Relaxed structures from a DFT study of Ge on Si's site near the interface of SiO2 on Si0.75Ge0.25(001) strained to Si

They can include metastable forms and reference structures, such as a clean host or a free molecule. Learned potentials proposed many of the starting structures, and made any amorphous part.

A periodic cell (Ge21H6O69Si112, charge -2), relaxed in r2SCAN:
208
Lattice="10.8886 0 0 0 10.8886 0 0.5327 0.1803 30.2467" pbc="T T T"
O 2.835 8.224 0.13
O 8.349 2.733 0.236
Si 1.682 7.136 0.618
Si 1.32 1.313 0.75
Si 4.423 4.137 0.674
Si 3.953 9.336 0.652
Si 7.276 1.595 0.783
Si 7.484 7.404 0.796
Si 9.164 9.123 0.775
Si 9.458 3.794 0.862
Si 2.83 5.44 1.86
Si 2.855 0.054 1.992
Si 8.349 5.538 1.988
Si 0.113 8.227 1.987
Si 5.596 8.228 1.955
Si 5.709 2.794 2.075
Si 8.31 10.868 2.107
Si 0.062 2.626 2.195
Si 4.237 1.429 3.338
Si 1.527 4.085 3.325
Si 4.218 6.808 3.271
Si 7.031 4.17 3.418
Si 9.721 6.829 3.391
Si 1.496 9.569 3.362
Si 6.875 9.567 3.42
Si 9.621 1.302 3.537
Si 2.896 2.779 4.707
Ge 5.544 5.462 4.749
Si 2.888 8.187 4.659
Si 8.317 8.204 4.701
Ge 5.519 0.029 4.796
Si 8.324 2.776 4.79
Ge 0.149 5.414 4.766
Ge 0.135 10.835 4.848
Ge 1.554 6.844 6.139
Ge 1.543 1.415 6.158
Ge 6.945 1.424 6.187
Si 4.203 4.089 6.163
Si 9.673 4.065 6.196
Ge 6.969 6.862 6.154
Si 4.165 9.506 6.151
Si 9.619 9.483 6.193
Si 2.879 5.441 7.542
Si 8.311 5.428 7.522
Si 5.546 8.2 7.529
Si 11.002 8.156 7.525
Si 2.854 10.87 7.531
Si 8.301 10.881 7.542
Si 11.019 2.73 7.559
Si 5.545 2.764 7.55
Si 4.187 1.385 8.87
Si 9.639 1.375 8.907
Si 1.524 4.066 8.893
Si 6.96 4.08 8.892
Si 4.206 6.837 8.903
Si 9.65 6.8 8.879
Si 1.487 9.508 8.876
Si 6.928 9.532 8.893
Si 8.296 8.158 10.213
Si 2.879 2.731 10.265
Si 8.301 2.741 10.275
Ge 5.564 5.425 10.277
Ge 10.998 5.395 10.258
Si 2.849 8.197 10.258
Ge 10.984 10.843 10.28
Ge 5.522 10.901 10.26
Si 9.591 9.459 11.646
Ge 1.525 1.36 11.671
Ge 6.897 1.411 11.698
Si 4.214 4.053 11.689
Si 9.651 4.053 11.693
Ge 1.518 6.787 11.667
Ge 6.972 6.825 11.69
Si 4.155 9.56 11.672
Si 11.022 2.708 13.032
Si 10.927 8.092 12.995
Si 5.536 8.224 12.981
Si 8.222 10.801 12.977
Si 5.518 2.764 13.146
Si 2.905 5.407 13.057
Si 8.329 5.411 13.079
Si 2.851 10.883 13.12
Si 9.599 1.272 14.24
Si 1.415 9.412 14.303
Si 1.547 4.037 14.391
Si 4.251 6.874 14.359
Si 6.865 9.51 14.411
Si 4.168 1.407 14.543
Si 6.969 4.109 14.477
Si 9.634 6.789 14.478
Si 10.88 10.723 15.564
Si 8.36 2.631 15.684
Si 2.795 8.143 15.7
Ge 11.079 5.396 15.796
Ge 5.75 5.704 15.812
Si 8.253 8.198 15.782
Si 3.009 2.954 15.925
Ge 5.564 10.902 15.889
O 1.053 0.839 16.321
Si 10.063 3.603 16.957
Si 7.288 1.141 17.135
Si 4.193 4.579 17.063
Si 1.803 6.552 17.111
Si 3.957 9.592 17.097
Si 9.399 9.733 17.067
Si 0.793 1.994 17.422
O 2.302 2.603 17.437
Ge 6.924 7.133 17.468
O 8.364 10.89 17.643
O 3.019 5.585 17.651
H 3.039 10.502 17.841
O 5.009 3.959 18.34
H 9.645 3.959 18.327
O 1.096 7.187 18.444
O 9.982 8.948 18.399
O 6.795 1.982 18.458
Si 5.355 8.522 18.586
O 11.185 1.236 18.771
Si 6.314 3.391 19.091
Si 10.616 7.657 19.148
O 7.545 4.454 19.154
O 9.577 6.4 19.19
Si 7.992 6.016 19.361
O 6.065 9.789 19.41
O 4.743 7.545 19.773
Si 10.915 1.256 20.35
O 5.846 3.114 20.603
O 9.331 1.234 20.747
O 11.006 8.132 20.652
O 0.684 2.604 20.919
O 4.479 0.864 20.985
O 7.73 6.327 20.959
Ge 5.605 10.436 20.957
O 0.671 10.777 20.954
O 3.255 3.119 21.228
Si 4.53 7.639 21.375
Si 4.676 2.409 21.45
Si 10.887 9.442 21.585
O 7.019 0.197 21.704
O 1.49 4.98 21.724
O 3.003 7.228 21.709
Si 1.768 3.371 21.82
O 9.302 9.735 21.818
Si 8.607 0.311 21.874
O 4.848 9.157 21.872
O 5.498 6.638 22.192
Si 7.007 6.105 22.396
Si 2.291 6.082 22.595
O 6.997 4.545 22.858
O 5.172 2.558 22.989
O 0.733 9.183 22.992
O 8.849 0.957 23.332
O 1.576 2.779 23.31
O 3.446 5.256 23.371
O 7.687 6.962 23.597
O 1.342 6.743 23.713
Si 6.199 3.502 23.818
H 2.005 3.203 24.06
Si 0.633 8.111 24.192
O 9.988 7.778 24.483
O 7.205 2.545 24.64
Si 8.119 1.212 24.746
O 5.349 4.373 24.888
Si 3.926 5.13 24.901
Si 8.56 7.227 24.939
O 7.209 10.803 25.143
O 1.32 8.704 25.507
O 2.76 4.217 25.568
O 4.063 6.591 25.56
O 8.734 5.828 25.749
O 9.309 1.472 25.804
O 7.926 8.364 25.911
O 5.423 8.865 25.966
H 2.849 10.627 26.086
Si 6.877 9.578 26.169
O 0.758 2.725 26.411
Si 4.533 7.687 26.663
Si 2.136 9.485 26.668
Si 10.158 2.274 26.917
Si 2.037 3.599 26.88
O 9.357 3.65 27.239
Si 8.975 5.23 27.243
O 3.218 8.414 27.266
O 3.12 2.651 27.604
O 5.285 4.192 27.659
O 6.931 10.224 27.654
O 1.628 4.832 27.823
O 5.388 6.869 27.775
O 1.098 10.023 27.779
O 10.191 6.074 27.928
O 5.38 1.482 27.975
O 10.361 1.237 28.142
O 7.595 5.411 28.05
Si 4.578 2.854 28.277
Si 6.016 5.482 28.353
Si 6.164 0.273 28.743
Si 0.584 5.579 28.813
Si 11.043 10.813 28.838
O 9.943 9.785 29.431
O 1.393 6.78 29.519
O 5.114 10.229 29.543
H 7.724 7.341 29.607
O 7.236 0.985 29.704
O 4.445 3.15 29.857
O 10.914 4.494 29.854
O 5.773 5.394 29.95
H 2.366 2.45 30.012
O 1.012 0.385 30.112

A periodic cell (Ge21H6O69Si112, charge -1, net moment 1 μB), relaxed in r2SCAN:
208
Lattice="10.8886 0 0 0 10.8886 0 0.5327 0.1803 30.2467" pbc="T T T"
O 2.827 8.214 0.142
O 8.341 2.724 0.244
Si 1.671 7.122 0.608
Si 3.947 9.33 0.641
Si 1.304 1.298 0.738
Si 4.415 4.132 0.659
Si 7.264 1.583 0.771
Si 9.454 3.79 0.849
Si 7.471 7.393 0.779
Si 9.155 9.116 0.763
Si 2.824 5.432 1.857
Si 5.591 8.218 1.95
Si 2.846 0.048 1.986
Si 8.339 5.534 1.979
Si 0.107 8.218 1.979
Si 5.699 2.785 2.065
Si 8.302 10.862 2.102
Si 0.058 2.622 2.189
Si 4.23 1.42 3.333
Si 1.518 4.082 3.325
Si 4.214 6.795 3.267
Si 7.019 4.163 3.409
Si 9.714 6.82 3.385
Si 1.487 9.563 3.355
Si 6.866 9.561 3.415
Si 9.62 1.293 3.528
Si 2.89 2.772 4.709
Ge 5.542 5.456 4.746
Si 2.883 8.182 4.657
Si 8.31 8.198 4.705
Ge 5.517 0.028 4.794
Si 8.321 2.768 4.785
Ge 0.148 5.415 4.765
Ge 0.132 10.83 4.845
Ge 1.549 6.841 6.136
Ge 6.96 6.853 6.149
Si 4.163 9.505 6.146
Ge 1.535 1.407 6.154
Ge 6.942 1.419 6.182
Si 4.2 4.085 6.16
Si 9.67 4.063 6.188
Si 9.617 9.481 6.192
Si 5.55 2.762 7.549
Si 2.878 5.444 7.541
Si 8.31 5.429 7.521
Si 5.548 8.198 7.527
Si 11.006 8.156 7.528
Si 2.852 10.873 7.531
Si 8.3 10.884 7.544
Si 11.02 2.729 7.558
Si 4.189 1.384 8.87
Si 9.642 1.373 8.911
Si 1.523 4.067 8.892
Si 6.958 4.082 8.896
Si 4.208 6.834 8.906
Si 9.653 6.796 8.879
Si 1.485 9.512 8.882
Si 6.926 9.533 8.893
Si 8.299 8.16 10.216
Si 2.884 2.735 10.267
Si 8.303 2.743 10.283
Ge 5.572 5.432 10.284
Ge 11.003 5.398 10.263
Si 2.852 8.198 10.266
Ge 5.526 10.904 10.263
Ge 10.993 10.852 10.288
Si 9.597 9.465 11.646
Ge 1.532 1.366 11.676
Ge 6.896 1.411 11.699
Si 4.219 4.061 11.691
Si 9.657 4.058 11.698
Ge 1.518 6.788 11.669
Ge 6.977 6.828 11.693
Si 4.163 9.563 11.677
Si 11.034 2.712 13.041
Si 10.936 8.097 13.001
Si 5.548 8.229 12.989
Si 8.225 10.811 12.981
Si 2.91 5.42 13.063
Si 8.335 5.421 13.087
Si 2.858 10.893 13.127
Si 5.53 2.771 13.152
Si 9.606 1.279 14.245
Si 1.422 9.42 14.31
Si 1.553 4.048 14.401
Si 4.261 6.88 14.367
Si 6.874 9.517 14.42
Si 6.976 4.118 14.487
Si 9.645 6.793 14.489
Si 4.179 1.411 14.553
Si 10.893 10.736 15.574
Si 8.37 2.641 15.693
Si 2.804 8.152 15.707
Ge 11.089 5.406 15.81
Ge 5.761 5.715 15.824
Si 8.263 8.206 15.794
Si 3.018 2.961 15.937
Ge 5.576 10.909 15.899
O 1.067 0.862 16.309
Si 10.073 3.611 16.968
Si 7.299 1.15 17.144
Si 4.204 4.587 17.075
Si 1.813 6.563 17.123
Si 3.965 9.603 17.102
Si 9.413 9.742 17.08
Si 0.802 1.999 17.432
O 2.311 2.612 17.443
Ge 6.935 7.143 17.48
O 8.376 10.899 17.645
O 3.029 5.593 17.654
H 3.042 10.52 17.831
O 5.02 3.966 18.346
H 9.652 3.968 18.336
O 9.993 8.954 18.404
O 6.802 1.99 18.46
O 1.106 7.198 18.45
Si 5.36 8.534 18.595
O 11.188 1.222 18.764
Si 6.323 3.397 19.102
O 7.554 4.461 19.152
O 9.587 6.406 19.189
Si 10.626 7.663 19.161
Si 8.005 6.019 19.371
O 6.065 9.801 19.412
O 4.746 7.55 19.771
Si 10.922 1.256 20.349
O 5.855 3.117 20.61
O 9.339 1.238 20.745
O 11.012 8.137 20.661
O 0.695 2.612 20.891
O 4.483 0.869 20.988
O 7.74 6.329 20.964
Ge 5.609 10.442 20.967
O 0.679 10.781 20.957
O 3.262 3.127 21.221
Si 4.534 7.64 21.376
Si 4.679 2.414 21.454
Si 10.894 9.45 21.595
O 7.026 0.203 21.701
O 1.492 4.986 21.711
O 3.006 7.233 21.706
Si 1.771 3.377 21.806
O 9.309 9.742 21.823
Si 8.613 0.318 21.876
O 4.858 9.156 21.873
O 5.5 6.631 22.183
Si 7.009 6.103 22.399
Si 2.291 6.085 22.588
O 7.003 4.544 22.86
O 5.17 2.564 22.993
O 0.738 9.189 23.002
O 8.85 0.967 23.333
O 1.567 2.778 23.291
O 3.444 5.256 23.365
O 7.681 6.966 23.6
O 1.341 6.743 23.708
Si 6.2 3.506 23.822
H 2.002 3.192 24.044
Si 0.632 8.108 24.194
O 9.987 7.773 24.48
O 7.201 2.546 24.647
Si 8.112 1.211 24.745
O 5.351 4.384 24.888
Si 3.921 5.127 24.895
Si 8.559 7.226 24.938
O 7.202 10.8 25.135
O 1.314 8.692 25.517
O 2.76 4.204 25.56
O 4.044 6.587 25.562
O 8.729 5.825 25.748
O 9.297 1.46 25.812
O 7.927 8.363 25.912
O 5.42 8.856 25.955
H 2.836 10.628 26.086
Si 6.872 9.572 26.156
O 0.749 2.717 26.403
Si 4.527 7.684 26.657
Si 2.131 9.481 26.668
Si 10.151 2.267 26.913
Si 2.029 3.591 26.866
O 9.354 3.645 27.242
Si 8.966 5.223 27.238
O 3.221 8.419 27.272
O 3.105 2.644 27.605
O 6.92 10.217 27.645
O 5.273 4.185 27.658
O 1.618 4.827 27.809
O 5.382 6.865 27.771
O 1.096 10.015 27.788
O 10.176 6.069 27.935
O 5.368 1.477 27.975
O 10.36 1.235 28.147
O 7.587 5.4 28.052
Si 4.564 2.849 28.27
Si 6.007 5.477 28.342
Si 6.155 0.265 28.73
Si 0.576 5.569 28.799
Si 11.031 10.805 28.832
O 9.926 9.775 29.424
O 1.385 6.769 29.515
O 5.108 10.222 29.54
H 7.717 7.336 29.591
O 7.229 0.972 29.698
O 10.917 4.484 29.85
O 4.43 3.143 29.854
O 5.763 5.391 29.945
H 2.354 2.425 29.993
O 0.982 0.364 30.129

A periodic cell (Ge21H6O69Si112), relaxed in r2SCAN:
208
Lattice="10.8886 0 0 0 10.8886 0 0.5327 0.1803 30.2467" pbc="T T T"
O 2.82 8.204 0.153
O 8.333 2.715 0.25
Si 4.406 4.124 0.643
Si 1.661 7.109 0.596
Si 3.942 9.325 0.629
Si 1.288 1.284 0.723
Si 7.254 1.571 0.759
Si 9.449 3.786 0.836
Si 7.458 7.381 0.762
Si 9.146 9.107 0.751
Si 2.816 5.424 1.849
Si 5.586 8.209 1.942
Si 2.837 0.044 1.975
Si 8.328 5.529 1.969
Si 0.101 8.209 1.968
Si 5.689 2.776 2.053
Si 8.294 10.856 2.094
Si 0.054 2.619 2.182
Si 4.224 1.409 3.327
Si 1.508 4.08 3.323
Si 4.21 6.782 3.26
Si 1.477 9.558 3.345
Si 7.007 4.154 3.398
Si 9.707 6.81 3.377
Si 6.857 9.556 3.408
Si 9.619 1.283 3.517
Si 2.883 2.765 4.711
Ge 5.54 5.451 4.743
Si 2.877 8.177 4.656
Si 8.303 8.192 4.709
Si 8.318 2.76 4.781
Ge 0.146 5.417 4.764
Ge 0.13 10.826 4.84
Ge 5.515 10.915 4.791
Ge 1.526 1.399 6.15
Ge 1.544 6.839 6.132
Ge 6.952 6.843 6.144
Si 4.161 9.504 6.141
Ge 6.938 1.413 6.177
Si 4.199 4.082 6.156
Si 9.669 4.062 6.18
Si 9.617 9.48 6.19
Si 2.877 5.449 7.541
Si 8.309 5.432 7.521
Si 5.551 8.196 7.527
Si 11.01 8.157 7.532
Si 2.85 10.876 7.532
Si 8.3 10.888 7.546
Si 0.134 2.728 7.558
Si 5.555 2.76 7.55
Si 4.192 1.383 8.872
Si 9.646 1.371 8.917
Si 1.521 4.071 8.894
Si 6.956 4.085 8.901
Si 4.212 6.832 8.91
Si 9.658 6.793 8.882
Si 1.484 9.517 8.889
Si 6.924 9.536 8.894
Si 8.302 8.163 10.222
Si 2.888 2.74 10.272
Si 8.306 2.746 10.293
Ge 5.58 5.44 10.292
Ge 11.01 5.404 10.271
Si 2.856 8.201 10.275
Ge 5.531 10.909 10.268
Ge 11.002 10.861 10.298
Si 9.604 9.473 11.648
Ge 1.54 1.372 11.683
Ge 6.897 1.413 11.702
Si 4.225 4.069 11.696
Si 9.664 4.063 11.704
Ge 1.52 6.791 11.674
Ge 6.984 6.832 11.699
Si 4.172 9.567 11.682
Si 10.945 8.102 13.01
Si 5.561 8.235 12.999
Si 8.23 10.822 12.988
Si 11.045 2.719 13.051
Si 2.917 5.432 13.071
Si 8.343 5.43 13.097
Si 2.866 10.903 13.136
Si 5.542 2.778 13.16
Si 9.613 1.287 14.253
Si 1.43 9.428 14.318
Si 1.561 4.057 14.412
Si 4.272 6.888 14.376
Si 6.885 9.525 14.43
Si 6.984 4.128 14.498
Si 9.654 6.799 14.501
Si 4.19 1.417 14.563
Si 10.904 10.747 15.584
Si 8.38 2.651 15.704
Si 2.814 8.161 15.714
Ge 11.1 5.415 15.821
Ge 5.772 5.726 15.833
Si 8.273 8.213 15.805
Si 3.029 2.969 15.949
Ge 5.588 10.917 15.907
O 1.079 0.882 16.301
Si 10.084 3.619 16.98
Si 4.215 4.595 17.084
Si 1.824 6.574 17.134
Si 3.975 9.613 17.107
Si 9.426 9.75 17.092
Si 7.309 1.159 17.154
Si 0.811 2.003 17.442
O 2.32 2.619 17.45
Ge 6.946 7.151 17.49
O 8.387 10.908 17.647
O 3.039 5.603 17.656
H 3.05 10.535 17.824
O 5.033 3.975 18.348
H 9.659 3.982 18.343
O 10.005 8.961 18.411
O 6.809 1.998 18.463
O 1.115 7.209 18.456
Si 5.367 8.543 18.603
O 11.19 1.211 18.759
Si 6.333 3.404 19.112
O 7.565 4.466 19.15
O 9.597 6.414 19.191
Si 10.636 7.671 19.174
Si 8.017 6.021 19.382
O 6.071 9.811 19.411
O 4.749 7.556 19.767
Si 10.927 1.258 20.349
O 5.86 3.124 20.615
O 9.345 1.244 20.744
O 11.021 8.144 20.671
O 0.703 2.622 20.867
O 4.486 0.875 20.978
O 7.745 6.33 20.968
Ge 5.612 10.45 20.97
O 0.686 10.787 20.963
O 3.266 3.135 21.215
Si 4.535 7.645 21.375
Si 4.679 2.418 21.454
Si 10.898 9.458 21.605
O 7.03 0.214 21.699
O 1.493 4.994 21.699
O 3.007 7.239 21.701
Si 1.772 3.385 21.793
O 9.311 9.748 21.821
Si 8.617 0.324 21.875
O 4.863 9.16 21.87
O 5.5 6.631 22.175
Si 7.006 6.102 22.401
Si 2.291 6.089 22.582
O 6.999 4.544 22.862
O 5.169 2.561 22.994
O 0.735 9.196 23.015
O 8.851 0.972 23.333
O 1.558 2.781 23.274
O 3.443 5.257 23.358
O 7.674 6.966 23.601
O 1.345 6.746 23.704
Si 6.197 3.503 23.824
H 1.996 3.189 24.029
Si 0.629 8.105 24.197
O 9.985 7.76 24.479
Si 8.106 1.208 24.742
O 7.197 2.545 24.651
O 5.344 4.38 24.889
Si 3.915 5.124 24.887
Si 8.556 7.22 24.936
O 7.196 10.794 25.128
O 2.753 4.198 25.549
O 1.302 8.679 25.53
O 4.035 6.58 25.564
O 8.718 5.818 25.747
O 9.286 1.447 25.819
O 7.927 8.357 25.913
O 5.416 8.849 25.949
Si 6.869 9.565 26.145
H 2.823 10.626 26.087
O 0.741 2.707 26.399
Si 4.522 7.679 26.652
Si 2.127 9.474 26.669
Si 10.144 2.259 26.91
Si 2.021 3.583 26.851
O 9.349 3.638 27.247
Si 8.957 5.214 27.233
O 3.221 8.418 27.276
O 3.095 2.637 27.598
O 6.915 10.209 27.638
O 5.266 4.179 27.658
O 1.612 4.816 27.802
O 5.377 6.862 27.771
O 1.099 10.005 27.803
O 10.165 6.062 27.936
O 5.361 1.472 27.974
O 7.582 5.391 28.057
O 10.356 1.231 28.151
Si 4.553 2.842 28.26
Si 6.001 5.473 28.334
Si 6.149 0.256 28.715
Si 0.57 5.56 28.785
Si 11.02 10.795 28.827
O 9.91 9.763 29.418
O 1.377 6.759 29.509
O 5.104 10.215 29.535
H 7.708 7.33 29.573
O 7.222 0.957 29.694
O 4.414 3.135 29.849
O 10.918 4.478 29.849
O 5.755 5.386 29.941
H 2.338 2.398 29.967
O 0.948 0.344 30.148

A periodic cell (Ge21H6O69Si112), relaxed in r2SCAN:
208
Lattice="10.8886 0 0 0 10.8886 0 0.5327 0.1803 30.2467" pbc="T T T"
O 8.34 2.695 0.246
O 2.829 8.186 0.16
Si 4.422 4.088 0.639
Si 1.679 7.083 0.599
Si 3.952 9.308 0.629
Si 1.294 1.261 0.704
Si 9.16 9.08 0.746
Si 7.267 1.546 0.755
Si 9.457 3.756 0.847
Si 7.463 7.362 0.753
Si 2.829 5.397 1.844
Si 5.593 8.191 1.939
Si 2.841 0.032 1.967
Si 8.332 5.511 1.962
Si 0.11 8.186 1.965
Si 5.7 2.75 2.054
Si 8.306 10.834 2.089
Si 0.055 2.58 2.183
Si 4.221 1.399 3.323
Si 1.505 4.061 3.31
Si 4.211 6.768 3.254
Si 1.476 9.55 3.336
Si 7.006 4.145 3.392
Si 9.704 6.799 3.372
Si 6.858 9.546 3.401
Si 9.613 1.264 3.523
Si 2.874 8.17 4.643
Si 2.881 2.76 4.705
Ge 5.539 5.445 4.737
Si 8.301 8.186 4.704
Si 8.315 2.754 4.775
Ge 0.145 5.405 4.751
Ge 0.129 10.814 4.838
Ge 5.514 10.907 4.782
Ge 1.515 1.403 6.141
Si 4.188 4.086 6.15
Ge 1.533 6.839 6.118
Ge 6.941 6.847 6.138
Si 4.149 9.505 6.128
Ge 6.926 1.416 6.168
Si 9.661 4.065 6.171
Si 9.607 9.481 6.187
Si 11.012 2.737 7.55
Si 5.544 2.767 7.541
Si 8.3 5.439 7.51
Si 2.865 5.459 7.532
Si 5.535 8.205 7.517
Si 11.002 8.159 7.522
Si 2.839 10.882 7.518
Si 8.288 10.897 7.538
Si 4.171 1.397 8.856
Si 9.629 1.388 8.907
Si 1.504 4.089 8.885
Si 6.942 4.1 8.888
Si 4.194 6.848 8.902
Si 9.642 6.805 8.871
Si 1.47 9.529 8.875
Si 6.9 9.555 8.881
Si 8.278 8.182 10.198
Si 2.873 2.76 10.256
Si 8.291 2.769 10.283
Ge 10.992 5.424 10.266
Ge 5.565 5.458 10.278
Si 2.838 8.222 10.268
Ge 5.506 10.933 10.258
Ge 10.987 10.879 10.28
Si 9.566 9.505 11.617
Ge 1.517 1.401 11.662
Ge 6.864 1.454 11.687
Si 4.203 4.096 11.68
Si 9.639 4.091 11.701
Ge 1.49 6.826 11.667
Ge 6.963 6.858 11.682
Si 4.148 9.595 11.676
Si 11.022 2.742 13.036
Si 2.893 5.46 13.049
Si 10.894 8.143 12.985
Si 5.545 8.263 12.982
Si 8.191 10.855 12.956
Si 8.317 5.469 13.092
Si 2.84 10.944 13.121
Si 5.524 2.829 13.16
Si 9.56 1.324 14.22
Si 4.246 6.919 14.348
Si 1.366 9.484 14.278
Si 1.541 4.084 14.389
Si 6.87 9.556 14.411
Si 4.177 1.458 14.549
Si 6.958 4.196 14.517
Si 9.625 6.838 14.498
Si 2.759 8.201 15.623
Si 10.855 10.814 15.566
Si 8.375 2.71 15.693
Ge 11.087 5.452 15.792
Si 8.266 8.278 15.812
Si 3.018 3.019 15.93
Ge 5.737 5.817 15.87
Ge 5.589 10.947 15.884
O 0.983 1.048 16.192
Si 3.761 9.832 16.93
Si 10.06 3.692 16.994
Si 7.292 1.221 17.124
Si 4.183 4.652 17.096
Si 1.798 6.633 17.094
Si 9.409 9.818 17.11
H 2.807 10.905 17.26
Si 0.786 2.077 17.429
O 2.305 2.669 17.426
Ge 6.929 7.28 17.545
O 3.005 5.668 17.643
O 8.331 10.947 17.663
H 9.608 4.084 18.338
O 6.761 2.057 18.418
O 4.974 4.019 18.368
O 1.054 7.263 18.389
O 9.957 9.019 18.436
O 4.067 9.088 18.366
O 0.335 1.2 18.712
Si 5.467 8.567 18.982
Si 6.296 3.453 19.102
O 7.516 4.532 19.094
O 9.555 6.472 19.218
Si 10.609 7.717 19.168
Si 7.978 6.067 19.417
O 5.126 7.405 20.073
Si 11.002 1.269 20.316
O 5.887 3.148 20.612
O 11.072 8.164 20.648
O 9.428 1.28 20.72
Ge 5.665 10.316 20.738
O 0.798 2.641 20.783
O 4.583 0.82 20.876
O 0.753 10.8 20.944
O 7.708 6.292 21.011
O 3.339 3.052 21.283
O 7.098 0.182 21.405
Si 4.763 2.325 21.44
O 1.613 5.007 21.62
Si 4.709 7.649 21.64
Si 10.948 9.477 21.586
Si 8.633 0.33 21.78
Si 1.836 3.387 21.764
O 3.151 7.252 21.803
O 9.363 9.768 21.772
O 5 9.199 21.985
Si 7.121 6.067 22.514
O 5.621 6.669 22.542
Si 2.357 6.078 22.578
O 7.088 4.5 22.939
O 5.294 2.458 22.972
O 0.745 9.193 23.007
O 1.488 2.833 23.241
O 8.758 0.96 23.259
O 3.455 5.202 23.378
O 7.98 6.915 23.591
O 1.353 6.729 23.656
Si 6.249 3.434 23.845
H 1.936 3.198 24.01
Si 0.741 8.12 24.207
Si 8.125 1.155 24.723
O 7.221 2.497 24.73
O 10.151 7.809 24.725
O 5.354 4.297 24.887
Si 3.943 5.068 24.899
Si 8.704 7.196 25.007
O 7.248 10.728 25.132
O 1.581 8.731 25.425
O 2.773 4.157 25.564
O 4.074 6.518 25.588
O 9.36 1.386 25.746
O 8.801 5.769 25.781
O 7.957 8.293 25.944
O 5.454 8.795 25.945
Si 6.906 9.508 26.151
H 2.976 10.655 26.278
O 0.783 2.647 26.388
Si 4.575 7.623 26.662
Si 2.247 9.457 26.702
Si 10.183 2.188 26.871
Si 2.051 3.528 26.859
O 9.39 3.56 27.241
Si 9.004 5.138 27.255
O 3.292 8.36 27.325
O 3.126 2.581 27.601
O 6.937 10.16 27.644
O 5.289 4.139 27.659
O 1.641 4.749 27.825
O 5.452 6.815 27.77
O 1.107 9.901 27.771
O 5.397 1.435 27.967
O 10.195 5.993 27.974
O 10.379 1.149 28.105
O 7.626 5.303 28.074
Si 4.583 2.799 28.258
Si 6.045 5.418 28.337
Si 6.174 0.217 28.712
Si 0.609 5.505 28.807
Si 11.055 10.729 28.794
O 9.939 9.722 29.415
O 1.411 6.719 29.511
O 5.117 10.191 29.535
H 7.71 7.313 29.564
O 7.243 0.918 29.696
O 4.439 3.092 29.848
O 10.965 4.435 29.886
O 5.783 5.344 29.944
H 2.338 2.409 29.979
O 1.005 0.309 30.092
